First-principles data

compound, space group, method, result
V₂WRu₅ intermetallic, Pbam, r²SCAN, "electrons per atom (filled shells, V 3d) 3.7; band centre from the Fermi level (filled shells, V 3d) -2.66 eV; electrons per atom (filled shells, W 5d) 4.7; band centre from the Fermi level (filled shells, W 5d) -4.10 eV; electrons per atom (filled shells, Ru 4d) 7.3; band centre from the Fermi level (filled shells, Ru 4d) -3.25 eV"
Pt9In2Al, P4/mmm, r²SCAN, "electrons per atom (filled shells, Al 3p) 2.1; band centre from the Fermi level (filled shells, Al 3p) -5.03 eV"
PbLuCuS3, Cmcm, r²SCAN, "electrons per atom (filled shells, Cu 3d) 9.7; band centre from the valence band top (filled shells, Cu 3d) -1.92 eV; electrons per atom (filled shells, S 3p) 4.8; band centre from the valence band top (filled shells, S 3p) -3.00 eV"
barium manganese tin selenide Ba₂MnSnSe₅, Cmc2₁, r²SCAN+rVV10, "electrons per atom (filled shells, Sn 5p) 2.1; electrons per atom (filled shells, Se 4p) 5.0; band centre from the Fermi level (filled shells, Se 4p) -2.76 eV"
C₈H₅F₃N₂, P3₂, r²SCAN+rVV10, "electrons per atom (filled shells, F 2p) 5.1; band centre from the valence band top (filled shells, F 2p) -6.06 eV"
BaGa2As2, P2/m, r²SCAN+rVV10, "electrons per atom (filled shells, Ba 5p) 6.0; band centre from the valence band top (filled shells, Ba 5p) -14.21 eV; electrons per atom (filled shells, Ga 4s) 1.1; band centre from the valence band top (filled shells, Ga 4s) -7.05 eV; electrons per atom (filled shells, Ga 4p) 1.9; electrons per atom (filled shells, As 4s) 1.6"
zirconium silicide Zr₃Si, Pnma, r²SCAN, "electrons per atom (filled shells, Zr 4d) 3.1; band centre from the Fermi level (filled shells, Zr 4d) -1.41 eV; electrons per atom (filled shells, Si 3p) 3.1; band centre from the Fermi level (filled shells, Si 3p) -2.63 eV"
strontium lanthanum platinum oxide Sr₂LaPtO₆, P2₁/c, r²SCAN, "electrons per atom (filled shells, O 2p) 4.9; band centre from the Fermi level (filled shells, O 2p) -2.49 eV"
Li2 Na2 O6 Te1 Zn1, C2, r²SCAN, "electrons per atom (filled shells, O 2p) 5.2; band centre from the valence band top (filled shells, O 2p) -2.24 eV"
MgHfPd, P4/nmm, r²SCAN, "electrons per atom (filled shells, Hf 5d) 3.0; band centre from the Fermi level (filled shells, Hf 5d) -1.82 eV; electrons per atom (filled shells, Pd 4d) 9.4; band centre from the Fermi level (filled shells, Pd 4d) -3.66 eV"
Cd2 La1 O2 Sb2 U1, P4mm, r²SCAN, "electrons per atom (filled shells, La 5d) 1.4; band centre from the Fermi level (filled shells, La 5d) -5.22 eV; electrons per atom (filled shells, La 4f) 0.2; band centre from the Fermi level (filled shells, La 4f) -4.11 eV; electrons per atom (filled shells, U 6d) 1.5; band centre from the Fermi level (filled shells, U 6d) -5.18 eV"
Br1 Fr2 H1 O1, P2₁/m, r²SCAN+rVV10, "electrons per atom (filled shells, O 2p) 5.2; band centre from the valence band top (filled shells, O 2p) -1.12 eV; electrons per atom (filled shells, H 1s) 0.3; band centre from the valence band top (filled shells, H 1s) -3.86 eV; electrons per atom (filled shells, Br 4p) 5.8; band centre from the valence band top (filled shells, Br 4p) -1.27 eV"
silver americium fluoride Ag₆AmF₁₂, P1̄, r²SCAN, "electrons per atom (filled shells, F 2p) 5.6; band centre from the valence band top (filled shells, F 2p) -4.12 eV"
C₈H₁₄CuN₄O₆, P2₁, r²SCAN+rVV10, "electrons per atom (filled shells, Cu 3d) 9.3; band centre from the valence band top (filled shells, Cu 3d) -2.08 eV; electrons per atom (filled shells, C 2p) 2.2; band centre from the valence band top (filled shells, C 2p) -5.94 eV; electrons per atom (filled shells, O 2p) 4.7; band centre from the valence band top (filled shells, O 2p) -3.85 eV"
Hf2Mn3Al, R-3m, r²SCAN, "electrons per atom (filled shells, Hf 5d) 3.2; band centre from the Fermi level (filled shells, Hf 5d) -1.72 eV; electrons per atom (filled shells, Mn 3d) 5.6; band centre from the Fermi level (filled shells, Mn 3d) -2.73 eV; electrons per atom (filled shells, Al 3p) 2.7; band centre from the Fermi level (filled shells, Al 3p) -3.03 eV"
Cs6Mn3Cl14, P3, r²SCAN+U+rVV10, "electrons per atom (filled shells, Cs 5p) 6.0; band centre from the valence band top (filled shells, Cs 5p) -6.65 eV; electrons per atom (filled shells, Mn 3d) 5.1; band centre from the valence band top (filled shells, Mn 3d) -2.95 eV; electrons per atom (filled shells, Cl 3p) 5.6; band centre from the valence band top (filled shells, Cl 3p) -1.88 eV"
PdPtCu₂ intermetallic, Cmmm, r²SCAN, "electrons per atom (filled shells, Pd 4d) 9.5; band centre from the Fermi level (filled shells, Pd 4d) -2.53 eV; electrons per atom (filled shells, Pt 5d) 9.2; band centre from the Fermi level (filled shells, Pt 5d) -3.01 eV; electrons per atom (filled shells, Cu 3d) 9.7; band centre from the Fermi level (filled shells, Cu 3d) -2.23 eV"
Ba₂SrCu₂ intermetallic, P4/mbm, r²SCAN, "electrons per atom (filled shells, Ba 5p) 6.0; band centre from the Fermi level (filled shells, Ba 5p) -14.29 eV; electrons per atom (filled shells, Cu 3d) 9.9; band centre from the Fermi level (filled shells, Cu 3d) -2.77 eV"
Ag₆InAl₂ intermetallic, C2/c, r²SCAN, "electrons per atom (filled shells, Ag 4d) 9.8; band centre from the Fermi level (filled shells, Ag 4d) -5.57 eV; electrons per atom (filled shells, In 5s) 1.3; band centre from the Fermi level (filled shells, In 5s) -5.98 eV; electrons per atom (filled shells, In 5p) 2.5; band centre from the Fermi level (filled shells, In 5p) -3.65 eV"
Sc₅Ni₂ intermetallic, C2/c, r²SCAN, "electrons per atom (filled shells, Sc 3d) 1.9; band centre from the Fermi level (filled shells, Sc 3d) -1.38 eV; electrons per atom (filled shells, Ni 3d) 8.8; band centre from the Fermi level (filled shells, Ni 3d) -2.34 eV"
lutetium thallium carbide Lu₃TlC, Pm3̄m, r²SCAN, "electrons per atom (filled shells, Lu 5d) 2.0; electrons per atom (filled shells, Lu 4f) 14; band centre from the Fermi level (filled shells, Lu 4f) -4.76 eV; electrons per atom (filled shells, Tl 6s) 1.2; band centre from the Fermi level (filled shells, Tl 6s) -6.96 eV; electrons per atom (filled shells, Tl 6p) 2.6"
Hf2Ga2Al, Fdd2, r²SCAN, "electrons per atom (filled shells, Hf 5d) 3.1; band centre from the Fermi level (filled shells, Hf 5d) -1.92 eV; electrons per atom (filled shells, Ga 4s) 1.0; band centre from the Fermi level (filled shells, Ga 4s) -6.98 eV; electrons per atom (filled shells, Ga 4p) 2.3; band centre from the Fermi level (filled shells, Ga 4p) -3.29 eV"
Ca₅Ir₂ intermetallic, C2/c, r²SCAN, "electrons per atom (filled shells, Ir 5d) 8.9; band centre from the Fermi level (filled shells, Ir 5d) -1.72 eV"
strontium rhodium palladium arsenide Sr₂RhPd₃As₄, P4̄m2, r²SCAN, "electrons per atom (filled shells, Rh 4d) 8.5; band centre from the Fermi level (filled shells, Rh 4d) -2.43 eV; electrons per atom (filled shells, Pd 4d) 9.3; band centre from the Fermi level (filled shells, Pd 4d) -3.54 eV; electrons per atom (filled shells, As 4s) 1.7; band centre from the Fermi level (filled shells, As 4s) -11.44 eV"